| Compound | System | Method | Remark | Result |
|---|---|---|---|---|
| GaP (gallium phosphide) | W$_{\mathrm{Ga}}$ center, charge -1, atom: P with 1 W at 2.33 Å and 3 Ga at 2.36 Å, 2.3 Å from the defect | HSE06 ΔSCF on r²SCAN geometries | such values missed their lab check, which had only other elements; one k-point can split like atoms by about 0.3 eV | P 2p core-level shift relative to the perfect crystal -0.54 eV |
| InP (indium phosphide) | Cu$_{\mathrm{In}}$ center, charge -2, atom: P with 1 Cu at 2.30 Å and 3 In at 2.53 to 2.54 Å, 2.3 Å from the defect | r²SCAN ΔSCF | such values missed their lab check, which had only other elements; one k-point can split like atoms by about 0.3 eV | P 2p core-level shift relative to the perfect crystal -0.73 eV; P 2p initial-state CLS vs. defect-free bulk -0.74 eV; core-hole screening component of the phosphorus 2p XPS chemical shift vs. the defect-free crystal 0.01 eV |